We ran r²SCAN ΔSCF on C_S-Mo_W in tungstenite (WS2) (P63/mmc) (2H polytype, at the measured lattice, charge 0, atom: W with 1 C at 2.02 Å and 5 S at 2.41 to 2.43 Å, 2.0 Å from the defect) (remark: such values missed their lab check, which had only other elements) and found that its core-level W 4f binding-energy shift (relative to the perfect crystal) is -0.19 eV, its initial-state part of the W 4f shift (relative to the perfect crystal) is -0.21 eV and its final-state (screening) part of the W 4f shift (relative to the perfect crystal) is 0.02 eV.
We ran DD-PBE0 on HSE06 geometries on Zn_Al-H_i in α-Al2O3 (charge +1, spin 1/2, about C1 symmetry, nucleus: Al with 6 O at 1.83 to 2.11 Å, 1.98 Å from the atom with the most spin) (remark: the isotropic part lacks core polarization) and found that its isotropic ²⁷Al hyperfine coupling a is -12.8 MHz and its axial ²⁷Al hyperfine coupling b (A∥ = a + 2b) is 0.95 MHz.